Simulation summary

Task: estimate the r2SCAN+rVV10 result for Cs2Mg3SnP4 (Ibam).
Answer: bulk modulus 29 GPa

Q: What does DFT (r2SCAN) give for the Lu-Mg-Ni compound Lu<sub>2</sub>MgNi<sub>9</sub> (R3m, No. 160)?
A: The net spin moment is 0.22 μB/atom.

Q: What does hybrid DFT (HSE06) give for CaTeO<sub>4</sub> (calcium tellurate) (P2/c, No. 13)?
A: The calculated minimum direct band gap is 3.89 eV.

Q: What does r2SCAN0 give for rock salt strontia?
A: The formation energy per atom is -2.96 eV per atom.
Measurements on it find a formation enthalpy of -592 kJ/mol, or -3.07 eV/atom (298 K).

Q: What does DFT (r2SCAN) give for Pd<sub>7</sub>Ge (palladium germanide) (Fm-3m, No. 225)?
A: The net spin moment is 0.00 μB/atom.

Q: What does DFT (r2SCAN) give for the La-Pd-In compound LaPd<sub>3</sub>In<sub>2</sub> (P6/mmm, No. 191)?
A: The net spin moment is 0.00 μB/atom.

Task: estimate the r2SCAN+rVV10 result for the (010) surface of AuGa3(NO2)4(NO3)16 (C2) (remark: perhaps lowered by a distortion).
Answer: surface energy 0.23 J/m2

Task: estimate the DFT (r2SCAN) result for Sr<sub>2</sub>GaIrO<sub>6</sub> (strontium gallium iridium oxide) (C2/m, No. 12).
Answer: weight fraction released as O<sub>2</sub> in the first step 1.0 %

Q: What does DFT (r2SCAN) give for Ca4Ga2N (I41/amd)?
A: The modulus of rigidity (G) is 35 GPa and the Young's modulus is 86 GPa.

Task: estimate the hybrid DFT (HSE06) result for tetragonal scheelite BVO (I4<sub>1</sub>/a, No. 88).
Answer: calculated minimum direct band gap 3.37 eV and calculated E<sub>gap</sub> with SO coupling 3.10 eV

Task: estimate the r2SCAN+rVV10 result for Pr<sub>12</sub>Si<sub>5</sub>Se<sub>28</sub> (P1, No. 1).
Answer: modulus of rigidity (G) 27 GPa and Young's modulus 70 GPa

Task: estimate the HSEsol result for LaAgTiO4 (P4/nmm).
Answer: net spin moment 0.00 μB/atom

Task: estimate the DFT (r2SCAN) result for the (112) surface of γ''-NbNi3 (I4/mmm) (no spin).
Answer: E<sub>vac</sub> − E<sub>F</sub> 4.80 eV

Q: What does DFT (r2SCAN) give for the (001) facet of BaSb<sub>3</sub> (barium antimonide) (C2/m, No. 12) (remark: on (001), O next to Ba, H to Ba and Sb)?
A: The dissociation barrier of adsorbed H<sub>2</sub>O (r2SCAN) is 0.96 eV, the kinetic barrier to dissociative adsorption of H<sub>2</sub>O gas with the r2SCAN meta-GGA is 0.28 eV, the final-state energy for H<sub>2</sub>O dissociation onto adjacent sites (r2SCAN) is 0.22 eV and the transition-state (TS) energy for H<sub>2</sub>O splitting at the r2SCAN level is 0.276 eV.

Q: What does DFT (r2SCAN) give for Ti<sub>2</sub>PtN (titanium platinum nitride) (Cmcm, No. 63)?
A: The electron mean free path–resistivity product λρ_0 is 14.9 10⁻¹⁶ Ω m², the ρλ figure of merit along the optimum axis is 12.0 10⁻¹⁶ Ω m², the resistivity × electron MFP, worst axis is 27.7 10⁻¹⁶ Ω m² and the charge-current spin polarization P<sub>j</sub> (majority spin positive) is 0.00 %.

Q: What does DFT (r2SCAN) give for the Ba-Ir-Zn compound BaIrZn<sub>2</sub> (Cmcm, No. 63)?
A: The volume is 23.0 Å³ per atom.